Simulation summary

We ran GW (G0W0@PBE) on Si-I (under 1.5 GPa) and found that its theoretical minimum direct band gap is 3.187 eV. Experiment gives Si (Fd-3m) at ambient pressure a smallest direct gap of 3.4 eV (300 K). When LiNbO3-type LiO₃Ta is calculated with PBEsol, the bulk elastic modulus is 131 GPa. In the lab, it shows a bulk modulus of 126.36 GPa (trigonal, 298 K, adiabatic, Hill average of single-crystal elastic constants). We ran PBE on In (Im3̄m, cubic) and found that its density of states within about 0.4 eV of the Fermi energy is 0.479 states/eV per atom. When rock-salt ScSb (Fm-3m) is calculated with PBEsol (remark: without LO-TO splitting), the maximum zone-center phonon frequency (no LO-TO splitting) is 221 cm-1. When STeZn₂ (R3m, rhombohedral) ([0001] axis strained uniaxially by -1%) is calculated with PBEsol, the electron band mass is 0.11 m_0. When 2H-CuInO₂ (P6₃/mmc, hexagonal) is calculated with PET-OMAD-S (machine-learned potential), the C44 is 11.70 GPa, the Poisson's ratio (Hill) is 0.389, the vL (polycrystal) is 5.220 km s⁻¹, the polycrystalline shear wave velocity is 2.222 km s⁻¹ and the Debye temperature from elastic constants is 312.8 K. When SnZn2O3 (I4/mmm) is calculated with r2SCAN, the formation energy is -1.08 eV/atom. We ran TPSS on HfMo2 (Fd-3m) and found that its density of states within about 0.2 eV of the Fermi energy is 0.519 states/eV per atom. When hexagonal PtSn is calculated with r2SCAN, the phonon-induced electrical resistivity parallel to the basal plane at 300 K is 6.169 uOhm cm, the phonon contribution to the c-axis resistivity at 300 K is 14.09 uOhm cm, the EPC constant λ is 0.365 and the electron mean free path at 300 K is 14.40 nm. We ran PBE+SOC on GaInTe₂ (P4/mmm, tetragonal) (remark: doubtful) and found that its density of states within about 0.2 eV of the Fermi energy is 0.447 states/eV per atom and its Fermi-surface average of vF is 7.830 10⁵ m/s. We ran r2SCAN on hcp Hf and found that its lowest ω_opt(Γ) (< 0 if imaginary) is 87.74 cm-1. When cubic BiK₃ (under 1.5 GPa) is calculated with GW (G0W0@PBEsol), the theoretical minimum direct band gap is 1.048 eV.